Relaxed structures from a DFT study of these cases:
- an Al dangling bond (backed by three N) with added F near the interface of Si3N4 on the polar faces of Al0.25Ga0.75N
- an Al dangling bond (backed by three N) near the interface of Si3N4 on the polar faces of Al0.25Ga0.75N

They can include metastable forms and reference structures, such as a clean host or a free molecule. Learned potentials proposed many of the starting structures, and made any amorphous part.

A periodic cell (Al20FGa55H21N146Si50, charge +1), relaxed in r2SCAN:
293
Lattice="11.4786 0 0 -0.4415 11.4701 0 -0.3003 -0.2072 23.7841" pbc="T T T"
H 7.267 10.333 0.006
N 10.196 1.198 0.466
N 0.045 6.627 0.538
N 9.188 4.402 0.671
N 6.11 5.016 0.734
N 6.997 1.977 0.772
N 3.847 2.695 0.805
N 0.738 3.509 0.819
N 2.125 8.896 0.827
N 10.56 9.68 0.808
N 4.307 11.071 0.764
N 1.634 0.414 0.938
N 8.301 7.37 0.907
N 5.249 8.059 0.851
N 7.468 10.427 0.992
Ga 8.748 2.493 1.23
Al 0.394 1.668 1.345
N 3.104 5.788 1.309
Ga 10.131 7.862 1.321
Al 9.247 10.97 1.298
Ga 6.535 0.277 1.412
Ga 3.364 0.874 1.416
Ga 5.697 3.185 1.378
Ga 2.552 3.992 1.428
Ga 10.956 4.87 1.399
Ga 7.854 5.566 1.43
Al 4.849 6.289 1.4
Ga 1.745 7.081 1.394
Al 0.833 10.188 1.403
Ga 6.989 8.641 1.523
Ga 3.903 9.327 1.481
N 8.796 2.517 3.242
N 9.225 10.943 3.22
N 0.352 1.751 3.263
N 5.67 3.318 3.34
N 10.986 4.853 3.318
N 4.95 6.352 3.298
N 10.095 7.852 3.283
N 0.854 10.071 3.317
N 6.526 0.205 3.361
N 3.497 0.918 3.361
N 2.574 3.95 3.358
N 7.86 5.541 3.353
N 1.736 7.109 3.396
N 6.95 8.629 3.433
N 3.892 9.3 3.41
Al 3.138 5.761 3.478
Ga 1.684 0.446 3.897
Ga 10.096 1.243 3.932
Ga 7.007 2.01 3.918
Ga 9.222 4.282 3.944
Al 6.129 5.047 3.949
Ga 10.537 9.658 3.921
Ga 3.924 2.705 3.967
Ga 0.813 3.509 3.961
Ga -0.047 6.627 4.002
Ga 8.321 7.348 3.957
Al 5.228 8.076 3.994
Al 2.13 8.854 3.995
Ga 7.458 10.441 3.956
Ga 4.35 11.122 4.022
N 3.485 5.414 5.598
N 6.152 5.006 5.84
F 2.082 6.062 5.828
N 1.687 0.5 5.879
N 10.1 1.246 5.887
N 7.009 1.944 5.891
N 3.969 2.621 5.908
N 0.804 3.576 5.923
N 9.272 4.301 5.897
N 8.256 7.374 5.898
N 5.159 8.126 5.881
N 2.114 8.927 5.909
N 10.504 9.685 5.881
N 7.414 10.462 5.912
N -0.205 6.647 5.965
N 4.379 11.087 5.977
Al 6.544 0.211 6.528
Ga 8.766 2.507 6.512
Ga 5.7 3.227 6.532
Ga 2.642 3.839 6.525
Al 10.983 4.834 6.533
Ga 7.902 5.553 6.498
Ga 4.918 6.332 6.543
Ga 9.971 7.943 6.549
Ga 6.939 8.672 6.506
Al 3.872 9.357 6.538
Ga 9.187 10.95 6.547
Ga 3.47 0.893 6.569
Ga 0.373 1.766 6.558
Al 1.356 7.426 6.648
Ga 0.776 10.24 6.559
N 6.526 0.224 8.432
N 10.987 4.81 8.425
N 7.819 5.564 8.431
N 1.678 7.147 8.426
N 6.921 8.641 8.449
N 3.901 9.335 8.424
N 3.414 1.001 8.528
N 0.411 1.72 8.527
N 8.752 2.515 8.453
N 5.629 3.289 8.486
N 2.618 4.011 8.46
N 4.821 6.328 8.474
N 10.07 7.941 8.489
N 0.821 10.215 8.531
N 9.196 10.935 8.496
Ga 9.191 4.319 9.039
Ga 8.283 7.372 9.034
Al 5.206 8.109 9.05
Ga 10.079 1.252 9.119
Ga 6.979 2.003 9.099
Al 3.905 2.755 9.112
Ga 0.836 3.533 9.135
Al 6.104 5.031 9.061
Ga 3.004 5.829 9.069
Ga -0.097 6.616 9.07
Ga 7.416 10.422 9.095
Ga 4.306 11.142 9.081
Al 1.706 0.474 9.184
Ga 2.142 8.907 9.164
Ga 10.534 9.719 9.216
N 6.118 5.007 10.947
N 8.328 7.388 10.935
N 5.197 8.097 10.927
N 3.897 2.771 11.002
N 9.185 4.322 10.957
N 2.951 5.852 11.015
N -0.037 6.654 10.972
N 4.255 11.057 11.014
N 1.677 0.464 11.101
N 10.061 1.306 11.059
N 7.033 1.988 11.065
N 0.813 3.507 11.128
N 2.17 8.823 11.105
N 7.422 10.419 11.051
N 10.546 9.768 11.225
Ga 10.956 4.871 11.544
Ga 6.458 0.177 11.599
Al 8.778 2.587 11.588
Ga 5.663 3.234 11.641
Ga 7.849 5.626 11.598
Ga 4.77 6.279 11.56
Ga 10.081 7.915 11.622
Ga 6.972 8.607 11.579
Al 3.923 9.281 11.634
Ga 3.466 0.977 11.723
Al 0.344 1.718 11.662
Al 1.659 7.079 11.684
Ga 2.598 4.067 11.784
Ga 9.119 11.039 11.776
Ga 0.93 10.131 11.896
H 0.22 1.519 13.236
H 3.697 1.127 13.295
N 6.09 0.014 13.426
N 8.935 2.949 13.393
N 10.786 5.202 13.463
N 8.066 5.772 13.508
N 4.996 6.115 13.452
N 9.986 7.821 13.507
N 6.974 8.285 13.459
N 1.39 7.152 13.551
N 4.053 8.7 13.568
N 5.574 3.145 13.726
N 2.95 4.278 13.653
N 9.02 -0.002 13.806
N 1.568 9.833 13.821
H 6.547 3.396 13.942
H -0.025 4.535 13.886
Si 9.14 4.568 13.948
Si 8.389 7.417 14.018
Si 5.483 7.621 14.05
H 4.255 9.63 13.973
Si -0.218 6.842 14.124
Si 4.552 4.659 14.213
H 0.44 2.651 14.297
Si 2.377 8.343 14.324
H 9.319 10.973 14.359
Si 5.607 1.346 14.459
Si 6.954 11.183 14.489
Si 8.836 1.725 14.573
N 0.548 3.392 15.003
Si 2.17 3.898 15.119
Si 0.891 10.606 15.115
N 7.26 1.385 15.152
N 1.52 0.808 15.376
N 10.665 10.648 15.535
N 9.199 4.32 15.614
N 3.371 2.739 15.703
N 8.462 7.854 15.721
N 4.656 0.463 15.771
N 10.093 1.838 15.773
N 5.685 7.651 15.759
N 6.584 10.173 15.787
N 4.709 4.836 15.943
N -0.383 6.792 15.873
Si 10.616 3.458 16.033
N 2.802 8.045 16.011
Si -0.104 0.808 16.14
Si 3.02 1.178 16.14
H 9.039 5.112 16.223
N 1.95 5.253 16.244
Si 7.032 8.585 16.298
Si 4.54 3.344 16.837
Si 9.805 7.584 16.754
Si 4.367 7.927 16.752
N 1.282 10.024 16.753
Si 5.266 10.861 16.779
H 6.43 2.07 16.924
Si 0.502 5.75 17.006
Si 3.443 5.393 17.051
Si -0.37 10.197 17.155
N 4.242 9.574 17.387
N 11.079 4.207 17.473
Si 2.506 9.166 17.453
N 5.699 2.365 17.579
H 6.814 6.042 17.692
N 2.591 1.351 17.788
N 10.301 8.913 17.799
N -0.146 0.314 17.864
N 9.403 6.431 17.945
N 6.86 0.117 18.028
N 4.052 6.699 17.953
N 7.084 8.762 18.009
N 3.494 4.004 18.053
H 2.029 0.615 18.189
N 0.611 6.741 18.446
H 8.759 2.136 18.487
Si 7.932 5.987 18.648
Si 7.376 10.355 18.734
Si 2.667 2.732 18.787
Si 10.069 3.881 18.912
Si 5.924 1.27 19.002
N 9.644 2.201 18.984
N 8.361 4.422 19.191
Si 10.572 6.507 19.227
N 2.109 8.845 19.19
Si 10.36 0.679 19.276
N 8.98 10.665 19.366
Si 10.114 9.291 19.501
Si 6.506 8.119 19.571
Si 4.279 6.275 19.671
N 4.982 -0.07 19.801
N 1.294 3.024 19.82
Si 1.612 7.264 19.793
N 10.934 4.974 19.942
N 3.803 2.302 19.98
N 5.433 4.9 20.014
N 2.571 5.856 20.135
N 7.503 6.857 20.103
N 4.898 7.917 20.125
N 6.398 2.47 20.225
N 9.908 7.765 20.177
N 6.643 9.748 20.172
Si 7.117 4.033 20.281
N 2.144 0.312 20.358
Si 1.719 10.057 20.434
Si 1.133 4.652 20.467
N -0.025 9.882 20.46
Si 3.777 0.737 20.635
Si 4.895 3.369 20.596
Si 4.785 9.729 20.65
Si 1.129 1.588 20.899
N 10.99 0.929 20.996
H -0.384 10.697 20.974
Si 8.698 7.37 21.321
N 0.714 7.367 21.423
H 0.174 8.232 21.38
N 3.14 9.867 21.528
Si 7.265 10.087 21.767
N 8.368 0.279 22.008
N 7.361 4.309 22.021
N 0.794 4.829 22.193
N 9.553 6.026 22.219
N 8.211 8.741 22.18
H 7.563 0.824 22.34
N 4.081 0.932 22.315
N 4.508 3.649 22.257
N 5.535 10.138 22.259
Si 9.808 1.25 22.359
N 1.671 2.289 22.388
N 10.113 3.032 22.364
H 5.481 6.135 22.381
Si -0.159 6.239 22.492
Si 8.968 4.399 22.677
Si 5.785 4.74 22.765
Si 4.053 10.818 22.796
Si 3.431 2.4 22.869
Si 0.366 3.34 22.878
H 4.994 7.964 23.619
H 1.892 8.669 23.588
H 10.205 9.449 23.568
H 7.945 7.327 23.68

A periodic cell (Al20FGa55H21N146Si50, charge +1), relaxed in r2SCAN:
293
Lattice="11.4786 0 0 -0.4415 11.4701 0 -0.3003 -0.2072 23.7841" pbc="T T T"
H 7.256 10.339 0.004
N 10.197 1.223 0.466
N 0.046 6.653 0.525
N 9.185 4.426 0.682
N 6.997 2.001 0.784
N 3.834 2.731 0.83
N 0.747 3.542 0.84
N 6.096 5.038 0.761
N 2.139 8.928 0.793
N 10.566 9.72 0.766
N 4.312 11.102 0.767
N 1.641 0.44 0.944
N 3.116 5.805 0.922
N 8.279 7.377 0.877
N 5.243 8.053 0.888
N 7.467 10.438 0.987
Ga 8.75 2.516 1.227
Ga 10.11 7.899 1.224
Al 0.403 1.696 1.341
Ga 1.824 7.075 1.296
Al 9.245 10.995 1.28
Ga 6.54 0.296 1.406
Ga 3.368 0.911 1.422
Ga 5.688 3.204 1.384
Ga 2.578 4.107 1.447
Ga 10.957 4.895 1.396
Ga 7.837 5.581 1.433
Al 4.773 6.279 1.43
Al 0.844 10.206 1.375
Ga 6.983 8.649 1.516
Ga 3.913 9.352 1.464
N 8.799 2.542 3.248
N 10.061 7.913 3.191
N 9.221 10.967 3.205
N 0.354 1.769 3.261
N 5.662 3.336 3.348
N 10.983 4.91 3.342
N 1.783 7.157 3.302
N 0.863 10.086 3.293
N 6.537 0.225 3.356
N 3.496 0.971 3.373
N 2.569 4.072 3.406
N 7.834 5.561 3.364
N 4.831 6.341 3.357
N 6.95 8.628 3.429
N 3.921 9.347 3.39
Ga -0.018 6.751 3.77
Ga 1.691 0.455 3.888
Ga 10.095 1.259 3.927
Ga 6.999 2.03 3.907
Ga 9.211 4.307 3.943
Al 3.047 5.846 3.895
Ga 8.331 7.361 3.939
Ga 10.539 9.691 3.88
Ga 7.455 10.448 3.946
Ga 3.904 2.768 3.979
Ga 0.807 3.519 3.969
Al 6.091 5.067 3.961
Al 5.221 8.092 3.99
Al 2.172 8.898 3.956
Ga 4.357 11.165 4.015
N 0.071 7.227 5.727
N 2.989 5.858 5.833
N 10.543 9.701 5.847
N 1.727 0.417 5.867
N 10.087 1.221 5.891
N 6.961 1.947 5.885
N 3.893 2.757 5.924
N 0.799 3.37 5.933
N 9.211 4.245 5.906
N 6.11 5.042 5.85
N 8.328 7.35 5.889
N 5.195 8.131 5.875
N 2.25 8.937 5.862
N 7.421 10.449 5.907
F 0.268 5.67 6.006
N 4.391 11.153 5.969
Al 6.548 0.21 6.527
Ga 8.699 2.437 6.517
Ga 5.66 3.259 6.531
Ga 2.561 4.04 6.526
Ga 7.867 5.548 6.506
Ga 4.782 6.317 6.505
Al 1.866 7.231 6.488
Ga 6.962 8.641 6.495
Al 3.945 9.408 6.518
Ga 0.86 10.136 6.54
Ga 9.19 10.931 6.542
Ga 3.466 0.965 6.556
Ga 0.408 1.601 6.572
Ga 9.986 8.012 6.576
Al 10.872 4.306 6.687
N 1.713 7.087 8.348
N 6.535 0.201 8.431
N 7.816 5.537 8.435
N 6.941 8.611 8.438
N 3.923 9.321 8.406
N 3.416 0.988 8.52
N 0.41 1.659 8.541
N 8.746 2.476 8.458
N 5.624 3.272 8.488
N 2.597 3.993 8.485
N 10.963 4.713 8.474
N 4.817 6.306 8.464
N 10.088 7.89 8.476
N 0.842 10.169 8.512
N 9.208 10.892 8.49
Ga -0.048 6.571 9.007
Ga 8.292 7.339 9.034
Al 5.216 8.079 9.03
Ga 10.077 1.21 9.131
Ga 6.964 1.98 9.106
Al 3.894 2.742 9.106
Ga 9.148 4.282 9.082
Al 6.09 5.02 9.056
Ga 3.013 5.8 9.086
Ga 2.154 8.85 9.12
Ga 7.421 10.393 9.092
Ga 4.307 11.126 9.073
Al 1.721 0.425 9.183
Ga 0.859 3.463 9.185
Ga 10.56 9.685 9.208
N 6.116 4.988 10.945
N -0.024 6.618 10.926
N 8.333 7.363 10.931
N 5.205 8.075 10.912
N 3.894 2.75 11.002
N 9.174 4.297 10.982
N 2.954 5.827 11.028
N 7.424 10.398 11.048
N 4.257 11.036 11.008
N 1.68 0.431 11.097
N 10.058 1.278 11.066
N 7.03 1.968 11.069
N 2.175 8.789 11.075
N 0.813 3.468 11.159
N 10.553 9.737 11.21
Ga 10.958 4.848 11.537
Ga 6.457 0.154 11.6
Al 8.774 2.559 11.603
Ga 5.659 3.216 11.642
Ga 7.839 5.609 11.608
Ga 4.772 6.263 11.56
Ga 10.092 7.88 11.603
Ga 6.974 8.585 11.57
Al 3.924 9.254 11.612
Ga 3.466 0.953 11.722
Al 0.344 1.676 11.677
Al 1.661 7.054 11.674
Ga 2.604 4.043 11.796
Ga 9.121 11.008 11.779
Ga 0.94 10.098 11.884
H 0.214 1.463 13.249
H 3.68 1.107 13.292
N 6.092 0.011 13.428
N 8.939 2.937 13.4
N 10.788 5.194 13.455
N 8.066 5.763 13.513
N 5.004 6.106 13.452
N 1.388 7.144 13.541
N 9.988 7.807 13.491
N 6.976 8.277 13.451
N 4.054 8.688 13.553
N 5.576 3.136 13.73
N 2.954 4.274 13.659
N 9.023 -0.015 13.808
N 1.568 9.822 13.812
H 6.55 3.389 13.941
H -0.022 4.527 13.879
Si 9.143 4.559 13.948
Si 8.391 7.411 14.013
Si 5.485 7.615 14.047
H 4.254 9.622 13.951
Si -0.217 6.835 14.119
Si 4.556 4.654 14.217
H 0.446 2.642 14.303
Si 2.379 8.335 14.317
H 9.322 10.962 14.365
Si 5.616 1.343 14.466
Si 6.957 11.176 14.489
Si 8.843 1.714 14.58
N 0.551 3.388 15.002
Si 2.173 3.897 15.123
Si 0.896 10.604 15.107
N 7.266 1.377 15.155
N 1.53 0.805 15.375
N 10.671 10.649 15.53
N 9.203 4.317 15.614
N 3.373 2.74 15.709
N 8.465 7.859 15.714
N 4.661 0.467 15.774
N 10.1 1.834 15.775
N 5.687 7.652 15.756
N 6.585 10.172 15.79
N 4.711 4.839 15.945
N -0.384 6.792 15.868
Si 10.62 3.456 16.035
N 2.806 8.044 16.003
Si -0.095 0.807 16.139
Si 3.025 1.179 16.145
H 9.044 5.11 16.221
N 1.951 5.256 16.243
Si 7.034 8.586 16.299
Si 4.369 7.929 16.748
N 1.284 10.02 16.745
Si 4.541 3.349 16.842
Si 9.806 7.586 16.75
Si 5.268 10.864 16.782
H 6.433 2.076 16.932
Si 0.502 5.754 17.005
Si 3.443 5.398 17.053
Si -0.366 10.198 17.15
N 4.243 9.576 17.385
N 11.08 4.211 17.472
Si 2.508 9.167 17.453
N 5.701 2.373 17.584
H 6.812 6.045 17.693
N 2.593 1.356 17.792
N 10.299 8.918 17.793
N -0.141 0.315 17.862
N 9.4 6.435 17.941
N 6.854 0.123 18.031
N 4.053 6.705 17.953
N 7.084 8.768 18.01
N 3.493 4.01 18.054
H 2.03 0.621 18.195
N 0.609 6.751 18.439
H 8.751 2.143 18.497
Si 7.929 5.994 18.649
Si 7.374 10.362 18.733
Si 2.668 2.739 18.792
Si 10.066 3.89 18.911
Si 5.921 1.281 19.01
N 9.646 2.209 18.978
N 8.359 4.431 19.2
Si 10.57 6.516 19.223
N 2.107 8.856 19.19
Si 10.363 0.687 19.273
N 8.979 10.675 19.361
Si 10.112 9.301 19.496
Si 6.501 8.128 19.573
Si 4.275 6.283 19.675
N 4.978 -0.055 19.81
N 1.294 3.033 19.823
Si 1.609 7.274 19.791
N 10.932 4.985 19.935
N 3.805 2.315 19.983
N 5.429 4.911 20.02
N 2.566 5.865 20.13
N 7.5 6.867 20.102
N 4.893 7.929 20.127
N 6.4 2.482 20.234
N 9.905 7.775 20.17
N 6.639 9.759 20.172
Si 7.113 4.049 20.294
N 2.14 0.327 20.367
Si 1.718 10.072 20.434
Si 1.13 4.661 20.465
N -0.028 9.895 20.455
Si 3.773 0.753 20.647
Si 4.895 3.378 20.609
Si 4.783 9.743 20.655
Si 1.126 1.605 20.908
N 10.986 0.944 20.997
H -0.388 10.709 20.969
Si 8.696 7.384 21.317
N 0.71 7.379 21.412
H 0.169 8.244 21.369
N 3.139 9.886 21.531
Si 7.265 10.103 21.766
N 8.369 0.294 22.009
N 7.351 4.329 22.036
N 0.78 4.84 22.182
N 9.549 6.042 22.215
N 8.212 8.757 22.173
H 7.56 0.843 22.324
N 4.071 0.956 22.327
N 4.51 3.66 22.267
N 5.535 10.158 22.261
Si 9.806 1.272 22.358
N 1.664 2.306 22.399
N 10.108 3.051 22.375
H 5.477 6.156 22.392
Si -0.16 6.252 22.483
Si 8.961 4.419 22.682
Si 5.768 4.763 22.787
Si 4.054 10.843 22.8
Si 3.422 2.428 22.89
Si 0.369 3.364 22.893
H 10.223 9.523 23.525
H 1.924 8.726 23.555
H 7.884 7.312 23.651
H 4.975 7.9 23.651

A periodic cell (Al20FGa55H21N146Si50, charge +1), relaxed in r2SCAN:
293
Lattice="11.4786 0 0 -0.4415 11.4701 0 -0.3003 -0.2072 23.7841" pbc="T T T"
H 7.214 10.328 0.001
N 10.177 1.19 0.441
N 0.03 6.633 0.53
N 9.15 4.406 0.66
N 6.971 1.983 0.785
N 3.813 2.716 0.836
N 0.727 3.514 0.835
N 6.071 5.029 0.757
N 2.115 8.882 0.832
N 10.552 9.677 0.798
N 4.292 11.077 0.772
N 1.639 0.395 0.91
N 8.288 7.372 0.897
N 5.225 8.038 0.895
N 3.083 5.792 0.979
N 7.444 10.423 0.981
Ga 8.728 2.496 1.21
Al 0.387 1.641 1.286
Ga 10.122 7.858 1.308
Al 9.228 10.957 1.274
Ga 6.518 0.277 1.41
Ga 3.351 0.888 1.419
Ga 5.672 3.195 1.384
Ga 10.918 4.886 1.354
Ga 7.814 5.577 1.421
Al 4.752 6.268 1.44
Ga 1.772 7.041 1.374
Al 0.83 10.173 1.389
Ga 2.557 4.084 1.456
Ga 6.971 8.632 1.515
Ga 3.888 9.328 1.482
N 0.32 1.688 3.196
N 8.774 2.514 3.232
N 9.204 10.918 3.2
N 10.916 4.857 3.266
N 7.797 5.558 3.345
N 10.087 7.842 3.273
N 0.85 10.065 3.307
N 6.509 0.205 3.36
N 3.473 0.957 3.378
N 5.638 3.328 3.352
N 2.514 4.041 3.445
N 4.812 6.334 3.364
N 1.722 7.103 3.384
N 6.935 8.615 3.425
N 3.882 9.323 3.411
Ga 0.703 3.466 3.77
Ga 1.672 0.429 3.889
Ga 10.062 1.215 3.897
Ga 6.982 2.011 3.901
Ga 9.153 4.293 3.922
Al 3.039 5.831 3.92
Ga 10.532 9.645 3.905
Ga 7.438 10.43 3.944
Ga 3.883 2.751 3.976
Al 6.069 5.064 3.962
Ga -0.055 6.609 3.971
Ga 8.315 7.348 3.956
Al 5.21 8.09 3.993
Al 2.127 8.852 3.988
Ga 4.33 11.144 4.024
N 0.203 3.301 5.71
N 1.71 0.447 5.876
N 10.066 1.205 5.859
N 7.007 1.938 5.879
N 3.964 2.732 5.927
N 9.13 4.322 5.877
N 6.084 5.055 5.856
N 3.11 5.928 5.861
N -0.06 6.557 5.926
N 8.325 7.377 5.899
N 5.22 8.188 5.874
N 2.165 8.845 5.893
N 10.536 9.66 5.864
N 7.42 10.466 5.901
N 4.363 11.139 5.98
F 1.316 4.318 6.156
Al 6.547 0.209 6.526
Ga 8.757 2.497 6.501
Ga 5.764 3.241 6.533
Al 10.806 4.849 6.509
Ga 7.827 5.593 6.5
Ga 4.857 6.423 6.528
Al 1.723 7.091 6.492
Ga 10.103 7.888 6.52
Ga 6.993 8.673 6.503
Al 3.893 9.379 6.522
Ga 0.837 10.123 6.544
Ga 9.193 10.896 6.535
Ga 3.461 0.96 6.581
Ga 0.341 1.569 6.596
Ga 3.125 4.209 6.711
N 6.546 0.219 8.43
N 8.772 2.501 8.442
N 10.994 4.781 8.38
N 7.835 5.563 8.435
N 1.736 7.089 8.379
N 6.959 8.638 8.445
N 3.93 9.33 8.411
N 3.438 1.006 8.537
N 0.439 1.698 8.523
N 5.656 3.287 8.491
N 2.698 4.023 8.549
N 4.854 6.333 8.485
N 10.116 7.914 8.462
N 0.856 10.194 8.515
N 9.225 10.92 8.484
Ga 9.201 4.309 9.034
Ga -0.034 6.602 9.02
Ga 8.325 7.369 9.021
Al 5.241 8.109 9.046
Ga 10.092 1.237 9.12
Ga 7.002 1.993 9.104
Ga 0.869 3.528 9.105
Al 6.125 5.039 9.07
Ga 3.048 5.863 9.145
Ga 2.162 8.86 9.118
Ga 7.44 10.416 9.093
Ga 4.325 11.13 9.077
Al 1.74 0.445 9.185
Al 3.948 2.734 9.165
Ga 10.569 9.694 9.194
N 9.209 4.313 10.948
N -0.005 6.641 10.939
N 8.354 7.386 10.924
N 5.224 8.094 10.925
N 3.931 2.755 11.041
N 6.141 5 10.956
N 7.444 10.417 11.049
N 4.276 11.049 11.012
N 1.7 0.453 11.096
N 10.085 1.298 11.054
N 7.057 1.982 11.067
N 0.842 3.502 11.099
N 2.984 5.855 11.066
N 2.189 8.808 11.08
N 10.569 9.756 11.207
Ga 10.983 4.867 11.528
Ga 6.477 0.17 11.602
Al 0.371 1.714 11.649
Al 8.803 2.581 11.586
Ga 7.876 5.625 11.589
Ga 4.806 6.28 11.579
Ga 10.109 7.901 11.606
Ga 6.997 8.602 11.573
Al 3.938 9.269 11.621
Ga 3.486 0.958 11.742
Ga 5.696 3.23 11.666
Al 1.675 7.077 11.688
Ga 2.623 4.059 11.795
Ga 9.143 11.028 11.771
Ga 0.952 10.116 11.88
H 0.251 1.537 13.225
H 3.691 1.101 13.312
N 6.103 0.02 13.429
N 8.952 2.947 13.387
N 10.804 5.2 13.449
N 8.085 5.773 13.498
N 5.022 6.112 13.467
N 10 7.819 13.495
N 6.987 8.285 13.454
N 1.398 7.155 13.551
N 4.064 8.696 13.561
N 5.59 3.146 13.744
N 2.961 4.281 13.663
N 9.034 -0.003 13.802
N 1.58 9.833 13.813
H -0.007 4.535 13.877
Si 9.157 4.568 13.938
H 6.56 3.401 13.971
Si 8.403 7.419 14.011
H 4.265 9.629 13.96
Si -0.208 6.842 14.121
Si 5.496 7.624 14.054
Si 4.562 4.661 14.226
H 0.452 2.655 14.299
Si 2.388 8.345 14.323
H 9.333 10.975 14.36
Si 5.625 1.348 14.47
Si 6.969 11.184 14.491
Si 8.851 1.725 14.57
N 0.557 3.395 15.004
Si 2.178 3.902 15.126
Si 0.9 10.607 15.108
N 7.277 1.386 15.156
N 1.531 0.809 15.373
N 10.674 10.651 15.527
N 9.209 4.321 15.604
N 3.376 2.743 15.71
N 8.469 7.86 15.714
N 4.666 0.469 15.774
N 10.106 1.839 15.768
N 5.692 7.658 15.762
N 6.593 10.178 15.791
N -0.381 6.791 15.87
Si 10.623 3.46 16.031
N 4.713 4.841 15.954
N 2.81 8.048 16.009
Si -0.093 0.809 16.137
Si 3.027 1.181 16.143
H 9.043 5.111 16.213
N 1.952 5.258 16.248
Si 7.04 8.59 16.3
N 1.285 10.023 16.747
Si 4.54 3.349 16.847
Si 9.807 7.584 16.751
Si 4.373 7.931 16.754
Si 5.271 10.865 16.783
H 6.433 2.078 16.938
Si 0.502 5.753 17.008
Si 3.443 5.398 17.059
Si -0.366 10.198 17.149
N 4.245 9.579 17.389
N 11.077 4.211 17.472
Si 2.508 9.168 17.455
N 5.699 2.373 17.589
H 6.807 6.047 17.69
N 2.593 1.353 17.79
N 10.301 8.916 17.792
N -0.144 0.315 17.859
N 9.396 6.433 17.941
N 6.852 0.123 18.035
N 4.052 6.706 17.957
N 7.083 8.767 18.011
N 3.49 4.008 18.059
H 2.037 0.615 18.193
N 0.603 6.747 18.444
H 8.743 2.141 18.491
Si 7.924 5.993 18.646
Si 7.369 10.36 18.737
Si 2.663 2.735 18.792
Si 10.057 3.887 18.908
Si 5.915 1.277 19.013
N 9.637 2.206 18.971
N 8.349 4.428 19.195
Si 10.563 6.512 19.225
N 2.104 8.852 19.19
Si 10.355 0.684 19.267
N 8.975 10.67 19.357
Si 10.108 9.297 19.494
Si 6.495 8.125 19.572
Si 4.268 6.281 19.678
N 4.973 -0.059 19.814
N 1.287 3.029 19.821
Si 1.602 7.271 19.794
N 10.923 4.979 19.936
N 3.796 2.308 19.986
N 5.416 4.905 20.022
N 2.559 5.862 20.133
N 7.492 6.862 20.101
N 4.888 7.925 20.13
N 6.39 2.478 20.236
N 9.896 7.772 20.17
N 6.631 9.754 20.172
Si 7.098 4.049 20.286
N 2.134 0.32 20.364
Si 1.71 10.065 20.435
Si 1.12 4.656 20.466
N -0.034 9.889 20.454
Si 4.884 3.372 20.612
Si 3.765 0.746 20.651
Si 4.774 9.737 20.656
Si 1.117 1.597 20.902
N 10.977 0.938 20.989
H -0.395 10.701 20.97
Si 8.688 7.379 21.317
N 0.701 7.373 21.417
H 0.16 8.238 21.374
N 3.13 9.877 21.531
Si 7.253 10.097 21.767
N 8.349 0.291 21.985
N 7.332 4.329 22.027
N 0.769 4.832 22.184
N 9.538 6.033 22.212
N 8.203 8.752 22.176
H 7.536 0.848 22.273
N 4.06 0.945 22.334
Si 9.789 1.259 22.343
N 4.492 3.651 22.269
N 5.523 10.15 22.263
N 1.651 2.295 22.396
N 10.094 3.04 22.367
H 5.454 6.151 22.391
Si -0.171 6.245 22.488
Si 8.942 4.41 22.669
Si 5.749 4.758 22.784
Si 4.038 10.828 22.803
Si 3.407 2.416 22.892
Si 0.355 3.352 22.887
H 1.89 8.647 23.594
H 10.202 9.443 23.557
H 7.934 7.33 23.67
H 4.95 7.89 23.658
